Calculated properties

PBEsol on HSE06 geometries gives an interstitial Pt atom (Ptᵢ) in gallium(III) nitride (charge +3, spin 1/2, about C1 symmetry, nucleus: Ga with 4 N at 1.82 to 2.09 Å and 1 Pt at 2.40 Å, 2.4 Å from the atom with the most spin) (remark: this charge is never the stable one; the isotropic part lacks core polarization) an isotropic ⁶⁹Ga hyperfine coupling a of -21.6 MHz and an axial ⁶⁹Ga hyperfine coupling b (A∥ = a + 2b) of 1.18 MHz.